First-principles data

Ag3Rh [P63/mmc] / HISS+SOC / calculated energy gap: 0.00 eV
CdIn2Se4 (cadmium indium selenide) [#97] / DFT (r2SCAN) / formation energy: -0.49 eV atom⁻¹
RhSc2Zn3 [#166] / rSCAN / calculated energy gap: 0.00 eV
BaN4Sn2Sr [#82], -0.5% strain applied along the [110] axis / DFT (r2SCAN) / length of lattice vector c: 7.862 Å / D_calc: 6.042 g/cm³ / mean NN distance: 2.224 Å / shortest Ba nearest-neighbour distance: 2.718 Å / longest Ba bond length in the first coordination shell: 2.718 Å / avg. transverse strain ε_T: 0.242 %
Mo2S5Se3Ti2 [#156], strained +1.12% in shear between [11-20] and [1-100] / BEEF-vdW / calculated energy gap: 0.00 eV
AsPt2 [#139] / DFT-LDA / V/N: 16.7 Å³/atom
As2BaCa8P4 [#1] / DFT (r2SCAN) / V/N: 28.8 Å³/atom
GePdS4 [#10], under 8 GPa / optPBE-vdW / lowest zone-centre optic mode frequency (negative when imaginary): 122.1 1/cm
1T-platinum(IV) selenide [#164], +0.5% strain applied along the [11-20] axis / HSE06+D3(BJ) (remark: doubtful: it relaxed to a cell whose proportions differ from the given one's by over 8%) / N(E) within ~0.2 eV of E_F: 0.180 states/eV per atom / Fermi velocity averaged over the Fermi surface: 3.920 10⁵ m/s / strain energy: 0.240 meV/atom / σ (uniaxial, tension positive): 0.763 GPa
Hg2SeTe2Zn [#44] / PET-OMAD-S (machine-learned potential) / formation energy: -0.25 eV atom⁻¹
Hg5MgS2Te4 [#156] / DFT (r2SCAN) / formation energy: -0.31 eV atom⁻¹
FeNiRe [#156] / PBEsol+DMFT (remark: not the ground state) / maximum dynamically screened moment of a d shell in the paramagnetic state: 1.009 μ_B / largest instantaneous d-shell magnetic moment: 2.101 μ_B / quasiparticle mass renormalisation: 1.946
CaMnCr4Se8 [F-43m] / hybrid DFT (HSE06) / V/N: 23.1 Å³/atom
AgLiNaSb [#186] / r2SCAN+D3(BJ) (remark: doubtful: the cell and its end members may not have kept one structure) / E_mix (ref. Na2LiSb and Ag2LiSb, both P63/mmc): -9.437 meV/atom
hexagonal close-packed palladium / DFT (PBEsol) / bulk modulus: 202 GPa [measured: Pd (Fm-3m): bulk modulus 180.8 GPa (298 K, isothermal)]
H2SSi [#8] / DFT-LDA / V/N: 15.6 Å³/atom
tetragonal zircon bismuth vanadium tetraoxide [#141], biaxially strained by -1.6% in the (001) plane / hybrid DFT (HSE06) / calculated lowest direct band-gap energy E_dir: 3.563 eV
NbCoNiSi2 [F222] / DFT (PBEsol) / V/N: 12.6 Å³/atom
CaCl4Na2 [#12] / MACE-MPA-0 (machine-learned potential) / arithmetic mean of the Voigt and Reuss shear moduli: 5.12 GPa / Hill Young's modulus E_H: 13.91 GPa / Poisson's ratio (Voigt–Reuss–Hill average): 0.359 / aggregate compressional wave velocity V_P: 3.429 km/s / polycrystalline transverse sound velocity: 1.608 km/s / Debye temperature Θ_D from the average sound velocity: 179.0 K
SiO2 (silicon(IV) oxide) [#33] / HSE06+BSE / binding energy of the lowest Q = 0 exciton: 1.331 eV / refractive index n at 589 nm with electron-hole interaction: 1.547 [measured: SiO2 (amorphous): refractive index 1.45 (infrared); SiO2 (α-quartz, P3121): exciton binding energy 0.6 eV (single crystal, approximate, absorption edge minus first exciton peak)]
Cd2Y [#227], constrained to the Mg2Y lattice / DFT (r2SCAN) / N(E) within ~0.2 eV of E_F: 0.869 states/eV per atom / direction-averaged Drude plasma frequency: 4.133 eV / ⟨ρλ⟩ (orientational average): 13.82 10⁻¹⁶ Ω m²
Ba2MgS4Sr [#65] / DFT (r2SCAN) / formation energy: -2.07 eV atom⁻¹
Ag2HgS2Se2Si [#42] / DFT (r2SCAN) (remark: without LO-TO splitting) / highest optical phonon frequency at Γ: 480 1/cm
O2ScY [#166] / hybrid DFT (HSE06) / formation energy: -2.94 eV atom⁻¹
AcAgHP [#129], strained +3.6% in shear between [100] and [001] / DFT (r2SCAN) / strain energy: 4.219 meV/atom / shear stress τ: 1.966 GPa
GePtSi [#44] / optB88-vdW / formation energy: 0.06 eV atom⁻¹
HfSe [#109], constrained to the HfS lattice / DFT (r2SCAN) (remark: without LO-TO splitting) / highest optical phonon frequency at Γ: 274 1/cm
Nb3Te2 [#139] / PBEsol+DMFT / maximum dynamically screened moment of a d shell in the paramagnetic state: 0.093 μ_B / largest instantaneous d-shell magnetic moment: 1.747 μ_B / quasiparticle mass renormalisation: 1.098
Al3Os4Si [#123], constrained to the Fe4Al3Si lattice / DFT (PBEsol) / lowest zone-centre optic mode frequency (negative when imaginary): 106.7 1/cm
GeLi2MgSSe3 [#1] / optB88-vdW / formation energy: -1.05 eV atom⁻¹
BrCl2Ga [#12], under 3 GPa / HSE06+D3 (remark: without LO-TO splitting) / highest optical phonon frequency at Γ: 446 1/cm
Ga2In2LuN5 [#44] / BEEF-vdW / harmonic mean of the directional hole effective masses: 0.612 m0